Calculated properties

| compound | space group | system | functional | density of states within about 0.4 eV of the Fermi level [states/eV per atom] |
|---|---|---|---|---|
| Hf6InN | R-3 | P substituting for N, 1 in 4 | LDA | 0.885 |